According to r²SCAN, Zn<sub>27</sub>Sn<sub>9.2</sub>Al<sub>7.4</sub>O<sub>56.4</sub> glass (remark: a learned potential made the glass) has a static dielectric constant of 11.8.

At the r²SCAN level, Al–B–O–N glass (29.6 at.% Al, 14.6 at.% B, 34.6 at.% O and 21.2 at.% N) (remark: a learned potential made the glass) shows a static dielectric constant of 7.92.

According to r²SCAN, Ti<sub>29.3</sub>Zr<sub>4</sub>O<sub>66.7</sub> glass (remark: a learned potential made the glass) has a static dielectric constant of 29.1.

According to r²SCAN, Hf<sub>15.1</sub>Ti<sub>12.7</sub>La<sub>6.5</sub>O<sub>65.6</sub> glass (remark: a learned potential made the glass) has a static dielectric constant of 21.7.

According to r²SCAN, GeAsTeSe glass (atomic ratio Ge:As:Te:Se = 17:30:17:36) (remark: a learned potential made the glass) has a static dielectric constant of 12.5.

At the r²SCAN level, GeAsTe glass (atomic ratio Ge:As:Te = 36:34:30) (remark: a learned potential made the glass) shows a static dielectric constant of 25.4.

At the r²SCAN level, Zn<sub>23.5</sub>Sn<sub>13.8</sub>Al<sub>4.6</sub>O<sub>58.1</sub> glass (remark: a learned potential made the glass) shows a static dielectric constant of 13.7.

According to r²SCAN, GeAsSe glass (atomic ratio Ge:As:Se = 16:26:58) (remark: a learned potential made the glass) has a static dielectric constant of 10.3.

According to r²SCAN, Al–B–O–N glass (35.1 at.% Al, 8.8 at.% B, 37.1 at.% O and 19.1 at.% N) (remark: a learned potential made the glass) has a static dielectric constant of 9.20.

At the r²SCAN level, GeAsSbTe glass (atomic ratio Ge:As:Sb:Te = 26:20:16:38) (remark: a learned potential made the glass) shows a static dielectric constant of 29.6.

According to r²SCAN, Si<sub>25.8</sub>Y<sub>5.9</sub>Al<sub>3.1</sub>O<sub>65.2</sub> glass (remark: a learned potential made the glass) has a static dielectric constant of 6.03.

According to r²SCAN, Hf–Zr–Al–Si–O–N glass (26.6 at.% Hf, 6.6 at.% Zr, 3.9 at.% Al, 2 at.% Si, 30.5 at.% O and 30.5 at.% N) (remark: a learned potential made the glass) has a static dielectric constant of 23.4.